Simulation summary

[PET-OMat-S (machine-learned potential)] CaMg3Ta2N6 (P1): Hill-averaged shear modulus GH = 47.61 GPa, polycrystalline Young's modulus (Hill) = 125.2 GPa, polycrystalline Poisson's ratio ν (Hill average) = 0.315, longitudinal acoustic velocity (polycrystalline average) = 5.708 km s⁻¹, vt (polycrystal) = 2.969 km s⁻¹, elastic-constant Debye temperature TD = 407.3 K
[PET-OMAD-S (machine-learned potential)] ZrAg2 (I4/mmm), lattice fixed to that of YAg2 (remark: without LO-TO splitting): highest Γ-point phonon frequency = 158 cm^-1
[DFT-PBEsol] MnCoNiIn (F-43m): average DOS within approximately ±0.2 eV of the Fermi level = 0.447 states/eV per atom, Fermi-surface average of vF = 4.620 10⁵ m/s, spin polarisation in the vicinity of the Fermi level = 2.95 %, Hill-averaged shear modulus GH = 70.29 GPa, polycrystalline Young's modulus (Hill) = 184.9 GPa, second-order elastic constant C11 = 216.6 GPa
[DFT-r2SCAN] V3SnO8 (Immm): average DOS within approximately ±0.4 eV of the Fermi level = 0.242 states/eV per atom, spin polarisation in the vicinity of the Fermi level = 99.88 %, maximum zone-centre phonon frequency ω_max of the modelled cell = 781.2 cm^-1, largest single-site spin moment (m_max) = 0.954 Bohr magnetons
[DFT-PBEsol] TiVCo2Sb2 (P-4m2): average DOS within approximately ±0.2 eV of the Fermi level = 0.768 states/eV per atom, spin polarisation in the vicinity of the Fermi level = 86.49 %, largest single-site spin moment (m_max) = 1.062 Bohr magnetons
[optB88-vdW] RuCoAl2 (Fm-3m): average DOS within approximately ±0.2 eV of the Fermi level = 0.532 states/eV per atom, Fermi-surface average of vF = 4.846 10⁵ m/s
[DFT-r2SCAN] Ag2ZnSiO4 (Pc): calculated minimum direct band gap = 1.146 eV
[optB88-vdW] hcp iridium (P63/mmc), +2.4% (11-20) biaxial strain: lowest optical phonon frequency at Γ (imaginary shown as negative) = 98.68 cm^-1